{"compound": "HfNb₂C₂", "space_group": "#166", "system": "(01-15) surface, slab: large", "method": "DFT (r2SCAN)", "adsorption energy of O by r2SCAN [eV]": -3.129}